DFT results

interstitial Rh in amorphous Nb2O5 (charge -1 e, most stable site in each amorphous cell, cell-averaged) was studied in r²SCAN (remark: this method missed its lab check; a learned potential made the glass), where its d_min(Rh–X), X = any neighbouring atom equals 2.06 Å.

Within r²SCAN, Rh on Si's site at the perfect screw dislocation in Si (silicon) [#227] (Burgers vector 1/2⟨110⟩, line along ⟨110⟩, core structure: glide set, reconstructed with a double period, one defect per 15.4 Å of line) is found to have a Rh nearest-neighbour distance at the dislocation core (q = -1) of 2.26 Å, a Loewdin partial charge of the rhodium atom at the dislocation core, for overall defect charge -1 of 0.18 e, a distance from the dislocation core center to the most stable site, q = -1 of 0.9 Å and an excess Voronoi volume of its most stable site in the clean dislocation core, for charge state -1 of 4.5 %.